DFT results

[r²SCAN+rVV10] Bi2AuBa2 (space group C2/m): stiffness matrix element C44 = 25.5 GPa, stiffness matrix element C55 = 25.0 GPa, stiffness matrix element C66 = 13.2 GPa, stiffness matrix element C15 = -7.7 GPa, stiffness matrix element C25 = -2.1 GPa, stiffness matrix element C35 = -3.0 GPa
[r²SCAN] Tl2PdSr (space group Cmcm): mean atoms-in-molecules (AIM) basin volume for Sr = 20.3 Å3, mean atoms-in-molecules (AIM) basin volume for Pd = 23.6 Å3, mean atoms-in-molecules (AIM) basin volume for Tl = 29.8 Å3
[r²SCAN] ReLi2O3 (space group R-3c): net magnetization = 0.00 Bohr magnetons per atom
[r²SCAN+rVV10 shifted to the HSE06 gap] C14H8AgN5 (space group C2/c): photon energy hν at the 1 per micron onset of direct absorption = 2.81 eV, theoretical onset energy in excess of the band gap Eg = 0.10 eV, photon energy hν at the 10 per micron onset of direct absorption = 4.26 eV, α_dir(589 nm) = 0.00 per μm, ideal PCE at 0.5 μm absorber thickness (direct transitions only) = 5.9 %
[r²SCAN] Fe3Pt2 (space group P4/mmm): reflectivity at 450 nm = 58 %, reflectivity at 550 nm = 60 %, reflectivity at 633 nm = 58 %, reflectivity at 650 nm = 57 %
[r²SCAN shifted to the HSE06 gap] sillimanite-type lithium zinc fluorosulfate: refractive index na at 589 nm = 1.60, index of refraction along b at a wavelength of 589 nm = 1.62, refractive index nc at 589 nm = 1.62
[r²SCAN] rubidium hydroxide (space group P2_1/m): electric field gradient Vzz at Rb = 3.25 ×10²¹ V/m², quadrupole asymmetry parameter for rubidium = 0.20, magnitude of CQ(Rb) = 10.5 MHz, highest NQR transition frequency for Rb = 5.29 MHz, electric field gradient Vzz at O = 14.7 ×10²¹ V/m², quadrupole asymmetry parameter for oxygen = 0.01
[HSE06] KN2H6I (space group C2/c): theoretical VBM–CBM gap = 4.81 eV
[r²SCAN] Pt2CoNb (space group P4/mmm): imaginary dielectric function ε2 (interband only) at 0.5 eV = 45, imaginary dielectric function ε2 (interband only) at 0.75 eV = 48, imaginary dielectric function ε2 (interband only) at 1 eV = 32, imaginary dielectric function ε2 (interband only) at 1.25 eV = 37, imaginary dielectric function ε2 (interband only) at 1.5 eV = 44, imaginary dielectric function ε2 (interband only) at 2 eV = 34
[r²SCAN] Sn2VNb4 (space group R-3m): per-atom electron population of the occupied Sn(5p) states = 2.9, band center ε_5p − EF of occupied Sn states = -3.28 eV
[r²SCAN+U+rVV10 shifted to the HSE06 gap] MoTlKCl6 (space group P-31c): ordinary-ray index of refraction at a wavelength of 589 nm = 2.06, refractive index nc at 589 nm = 2.11
[r²SCAN] SnAgPr (space group P6_3mc): plasma energy = 1.58 eV, Fermi velocity vF (rms) = 4.29 ×10⁵ m/s, resistivity–mean free path product (ρλ) = 103 ×10⁻¹⁶ Ω m², lowest Drude plasma frequency = 1.07 eV, largest intraband plasma frequency = 1.78 eV, resistivity scaling figure of merit ρλ for the best axis = 85.8 ×10⁻¹⁶ Ω m²